Computed values

Calculations on a neutral molybdenum interstitial in Mo<sub>3</sub>N<sub>2</sub> [C2/c, #15] (30-atom cell, Mo-rich growth conditions) with r²SCAN (remark: doubtful) yield a defect formation energy of 6.35 eV. With SevenNet-0 (machine-learned potential), we obtain for a neutral Ca vacancy (15-fold site) in Ca2GaAl2 [C2/m] (30-atom cell, from the pure elements) a defect formation energy of 1.91 eV. Calculations on a neutral hafnium interstitial in HfZrS<sub>3</sub>Te [P2/m, #10] (24-atom supercell, elemental reference states) with SOGGA (remark: doubtful: it includes the strain energy of another functional's geometry) yield a defect formation energy of -1.65 eV. Calculations on the neutral carbon vacancy in Ca<sub>2</sub>Ni<sub>2</sub>GaC [Immm, #71] (24-atom supercell, elemental reference states) with GGA-PBEsol yield a defect formation energy of 0.84 eV. With r²SCAN, we obtain for the neutral palladium vacancy in HfRhPdSn [F-43m, #216] (32-atom supercell, elemental reference states) a defect formation energy of 0.65 eV. With SevenNet-0 (machine-learned potential), we obtain for neutral tin on the hafnium site in HfSnSe<sub>2</sub>Te<sub>2</sub> [P-3m1, #164] (24-atom supercell, elemental reference states) (remark: doubtful: it includes the strain energy of another functional's geometry) a defect formation energy of 2.00 eV. Calculations on the neutral sulfur vacancy (site 3 of 5) in Pb<sub>7</sub>S<sub>5</sub>SeTe [Imm2, #44] (28-atom supercell, elemental reference states) with r2SCAN+SOC (remark: doubtful: it includes the strain energy of another functional's geometry) yield a defect formation energy of 1.85 eV. With r2SCAN+D3(BJ), we obtain for the neutral indium vacancy in Ti<sub>4</sub>ZnInN<sub>2</sub> [P-6m2, #187] (32-atom supercell, elemental reference states) a defect formation energy of 2.46 eV. With HSE06+D3(BJ), we obtain for a neutral S vacancy (site 3 of 3) in MoVS3Te [P-6m2] (36-atom cell, from the pure elements) (remark: doubtful: it includes the strain energy of another functional's geometry) a defect formation energy of 2.04 eV. With MACE-MPA-0 (machine-learned potential), we obtain for a neutral gold interstitial in NaAuO<sub>2</sub> [P2<sub>1</sub>/m, #11] (32-atom supercell, elemental reference states) a defect formation energy of 1.62 eV. Calculations on a neutral antimony interstitial in ordered Ga<sub>0.375</sub>Al<sub>0.625</sub>Sb [R3m, #160] (48-atom supercell, elemental reference states) with GAM (remark: doubtful: it includes the strain energy of another functional's geometry) yield a defect formation energy of 3.70 eV. Calculations on the neutral tungsten vacancy in Zr<sub>2</sub>WTi<sub>2</sub>C<sub>5</sub> [R3m, #160] (40-atom supercell, elemental reference states) with r²SCAN yield a defect formation energy of 4.41 eV. Calculations on a neutral Hf vacancy (6-fold site) in Hf10PtSb5 [C2] (32-atom cell, from the pure elements) with TM (remark: doubtful: it includes the strain energy of another functional's geometry) yield a defect formation energy of 2.15 eV. Calculations on neutral calcium on the gallium site (4-fold site) in CaGa<sub>2</sub>Al [Pnma, #62] (32-atom supercell, elemental reference states) with GGA-PBEsol yield a defect formation energy of 1.41 eV. With r²SCAN, we obtain for a neutral Mo vacancy (next to 8 W) in TaW3Mo4 [Pmmm] (32-atom cell, from the pure elements) a defect formation energy of 3.81 eV. With GGA-PBEsol, we obtain for the neutral aluminum vacancy (next to 3 As and 1 Sb) in Ga<sub>4</sub>Al<sub>2</sub>As<sub>3</sub>Sb<sub>3</sub> [P3m1, #156] (36-atom supercell, elemental reference states) (remark: doubtful) a defect formation energy of 2.97 eV. With HSE06, we obtain for the neutral zirconium vacancy in MgZrRhIn [F-43m, #216] (32-atom supercell, elemental reference states) (remark: doubtful: it includes the strain energy of another functional's geometry) a defect formation energy of 0.49 eV. Calculations on a neutral indium interstitial in InGa<sub>7</sub>Te<sub>2</sub>Se<sub>6</sub> [P3m1, #156] (48-atom supercell, elemental reference states) with r2SCAN+D4 yield a defect formation energy of 1.64 eV. With HSE06, we obtain for the neutral silver vacancy in AgVF<sub>6</sub> [R-3, #148] (32-atom supercell, elemental reference states) (remark: doubtful: it includes the strain energy of another functional's geometry) a defect formation energy of 2.54 eV. Calculations on neutral gold on the palladium site in PdAu<sub>2</sub>Ag<sub>5</sub> [Pbam, #55] (32-atom supercell, elemental reference states) with WC (remark: doubtful: it includes the strain energy of another functional's geometry) yield a defect formation energy of 0.11 eV. Calculations on a neutral Ga vacancy (site 3 of 3) in Ga3Al2N2As3 [Cm] (40-atom cell, from the pure elements) with MACE-MPA-0 (machine-learned potential) (remark: doubtful: it relaxed to a cell whose proportions differ from the given one's by over 8%) yield a defect formation energy of 1.45 eV. Calculations on neutral aluminum on the iridium site in LaIr<sub>2</sub>Al<sub>3</sub> [P6/mmm, #191] (36-atom supercell, elemental reference states) with HSE06 (remark: doubtful: it includes the strain energy of another functional's geometry) yield a defect formation energy of 1.62 eV. With SCAN+rVV10, we obtain for neutral germanium on the hafnium site (site 2 of 2) in Hf<sub>2</sub>TiGeO<sub>8</sub> [P2, #3] (36-atom supercell, elemental reference states) (remark: doubtful: it includes the strain energy of another functional's geometry) a defect formation energy of 6.62 eV. Calculations on the neutral tantalum vacancy (next to 8 Ta) in Ta<sub>3</sub>Mo [Fm-3m, #225] (32-atom cell, Ta-rich growth conditions) with PET-MAD-S 1.6 (machine-learned potential) yield a defect formation energy of 2.18 eV.